{"formula": "In7MgNa2", "sg": "P-4m2", "case": "(1 1 1)-oriented surface", "xc": "DFT-r2SCAN", "remark": "perhaps lowered by a distortion", "surface energy per unit area [J/m²]": 0.54}
{"formula": "tetragonal bismuth cobaltate", "sg": "P4mm", "xc": "r²SCAN+U", "cell volume per atom [A^3/atom]": 13.2}
{"formula": "Ba3O12Re2SrTi2", "sg": "Pn-3m", "xc": "DFT-r2SCAN", "max. atomic moment [μ_B]": 1.16, "magnetization [T]": 0.00, "FM stabilisation energy against the most favourable competing order [meV per magnetic atom]": -187}
{"formula": "BiTa3O9", "sg": "P21/m", "xc": "derived from DFT (r²SCAN)", "band gap of the r2SCAN starting point for G0W0 [eV]": 3.39}